DFT results

* AsCd4ISe2 (space group I-42m): PBEsol E_f -0.43 eV/atom
* CaCuSb (space group P63/mmc): HSE06 (remark: doubtful: it includes the strain energy of another functional's geometry) E_f -0.81 eV/atom
* In6LaY2 (space group P6/mmm): HSE06 (remark: doubtful: it includes the strain energy of another functional's geometry) E_f -0.56 eV/atom
* FLa2NSe (space group C2/m): HSE06 E_f -2.59 eV/atom